Computed values

[rev-vdW-DF2] 5-layer stack of BN in Ab Ca Ab Ba Ab stacking, registry given bottom first, anions in caps (remark: not checked against measurements): spacing between the facing atomic planes of layers 1 and 2 (from the bottom) = 3.269 Å, spacing between the facing atomic planes of layers 2 and 3 (from the bottom) = 3.259 Å, spacing between the facing atomic planes of layers 3 and 4 (from the bottom) = 3.275 Å, spacing between the facing atomic planes of layers 4 and 5 (from the bottom) = 3.284 Å